{"compound": "O-vacancy defect near the interface of an amorphous SiO2 film on amorphous InGaZnO4", "system": "at a depth of 2.2 Å in amorphous InGaZnO4 from interface 2, with 1 Ga and 2 Zn nearest neighbors", "method": "r²SCAN", "remark": "one site in one model; a metastable level in HSE06; the glass itself may hold the carrier; the same calculation in HSE06 missed its lab check", "E(+1/0) − E_V, with E_V of amorphous InGaZnO4 [eV]": 1.17}
{"compound": "O vacancy whose neighbors include 2 N in place of 2 O, near the interface of a-Al2O3 on a-InGaZnO4", "system": "z = 1.5 Å into amorphous InGaZnO4, with z = 0 at interface 1", "method": "HSE06", "remark": "one site in one model; the glass itself may hold the carrier; the defect moves or rebonds away from this site; this method missed its lab check", "E(+4/+3) − E_V, with E_V of amorphous InGaZnO4 [eV]": 0.95}